SevenNet-0 (machine-learned potential) run on Cr3Si (Fm-3m), uniaxially strained by -0.8% along [001] (remark: without LO-TO splitting) finished: top zone-centre optical mode = 320 cm-1